crystal, space group, system, theory, remark, result
ScAgSn, Imm2, lattice fixed to that of ScAgGa, r2SCAN, -, average distance from each atom to its closest neighbor 2.709 angstrom; average distance from the Sn site to its 10 nearest neighbors 2.913 angstrom
In₅Al₂As₄P₃, R3m, "+4.5% shear, axes [11̄00] and [0001]", HSE06, -, average distance from each atom to its closest neighbor 2.508 angstrom; shortest P–neighbor distance in the first coordination shell 2.362 angstrom; longest P–neighbour distance in the first coordination sphere 2.570 angstrom
LaNiAl₃, I4̄m2, lattice fixed to that of LaNiGa₃, r2SCAN, -, average distance from each atom to its closest neighbor 2.642 angstrom; avg. 1NN shell distance (Al site) 2.501 angstrom
Fe₅Ga, C2/m, "uniaxially strained by +2.4% along [010], zero transverse strain", r2SCAN, -, average distance from each atom to its closest neighbor 2.468 angstrom; shortest Fe–neighbor distance in the first coordination shell 2.456 angstrom; longest Fe–neighbour distance in the first coordination sphere 2.973 angstrom
SnTe₂, R3̄m, lattice fixed to that of TiTe₂, r2SCAN+D3(BJ), -, average distance from each atom to its closest neighbor 2.908 angstrom; average distance from the Sn site to its 6 nearest neighbors 2.908 angstrom
ZnWN2, P63/mmc, "-2.25% biaxial strain in the (10-10) plane, other dimensions held", r2SCAN, -, average distance from each atom to its closest neighbor 2.106 angstrom; shortest N–neighbor distance in the first coordination shell 2.098 angstrom; longest N–neighbour distance in the first coordination sphere 2.154 angstrom
BaZn2InSn, I-4m2, on the lattice of BaAu2InSn, r2SCAN, -, average distance from each atom to its closest neighbor 2.897 angstrom; average distance from the Zn site to its 5 nearest neighbors 2.830 angstrom
NaGeSb, P6₃mc, +2% biaxial (0001) strain at constant perpendicular cell length, r2SCAN, -, average distance from each atom to its closest neighbor 2.890 angstrom; shortest Ge–neighbor distance in the first coordination shell 2.735 angstrom; longest Ge–neighbour distance in the first coordination sphere 2.735 angstrom
CaPt₃Ga₄, P4/mmm, lattice fixed to that of SrPt₃Ga₄, PBEsol, -, average distance from each atom to its closest neighbor 2.627 angstrom; average distance from the Ca site to its 16 nearest neighbors 3.357 angstrom
MoSeTe, R3m, +3% biaxial (0001) strain at constant perpendicular cell length, rev-vdW-DF2, -, average distance from each atom to its closest neighbor 2.632 angstrom; shortest Mo–neighbor distance in the first coordination shell 2.576 angstrom; longest Mo–neighbour distance in the first coordination sphere 2.744 angstrom
Ca₂SiF₈, C2/m, lattice fixed to that of Sr₂SiF₈, r2SCAN, -, average distance from each atom to its closest neighbor 1.904 angstrom; average distance from the Ca site to its 8 nearest neighbors 2.504 angstrom
NaRuPb₂O₆, R3, -, r2SCAN, doubtful: two programs disagree under PBEsol, average distance from each atom to its closest neighbor 2.046 angstrom; unit-cell parameter c 14.64 angstrom; average distance from the Ru site to its 6 nearest neighbors 1.944 angstrom
Pt₄Pd₃Si, I4/mmm, "+2.25% shear, axes [110] and [001]", r2SCAN, -, average distance from each atom to its closest neighbor 2.665 angstrom; shortest Pt–neighbor distance in the first coordination shell 2.632 angstrom; longest Pt–neighbour distance in the first coordination sphere 2.849 angstrom
ordered AlP₀.₅As₀.₅, P3m1, +2.4% biaxial (0001) strain at constant perpendicular cell length, r2SCAN, -, average distance from each atom to its closest neighbor 2.427 angstrom; shortest P–neighbor distance in the first coordination shell 2.398 angstrom; longest P–neighbour distance in the first coordination sphere 2.440 angstrom
WAlO₄, C2/m, "+4.5% shear, axes [100] and [010]", HSE06, -, average distance from each atom to its closest neighbor 1.887 angstrom; shortest Al–neighbor distance in the first coordination shell 1.875 angstrom; longest Al–neighbour distance in the first coordination sphere 1.944 angstrom
Rb₂CaMgAs₂, P4̄m2, lattice fixed to that of Rb₂CaMgSb₂, r2SCAN, -, average distance from each atom to its closest neighbor 3.261 angstrom; average distance from the As site to its 4 nearest neighbors 2.937 angstrom